Simulation summary

bare CoSi2(111), ending in a Si-Co-Si trilayer, surface Co atom (bonded to 7 Si, and to O of the adsorbate; 0.5 Å below the adsorbate-free surface's top heavy atom) beside intact adsorbed OH, coverage 0.91 per nm² | PBEsol ΔSCF on r2SCAN+rVV10 geometries (remark: its lab check passed, but had no case like this; its calibration, in a metal, may not carry over) | BE(Co 2p3/2) relative to the Fermi edge with single-line experimental calibration: 778.27 eV
bare Co(0001), surface Co atom (bonded to 9 Co, and to Cl of the adsorbate; level with the adsorbate-free surface's top heavy atom; one of 3 alike) beside reacted MoO2Cl2 (split into ClMoO2 (on Co) and Cl (on Co)), coverage 1.19 per nm² | RPBE ΔSCF on r2SCAN+rVV10 geometries (remark: its lab check passed, but had no case like this; its calibration, in a metal, may not carry over; other products may be lower; about the mean of a spin-split line) | BE(Co 2p3/2) relative to the Fermi edge with single-line experimental calibration: 778.09 eV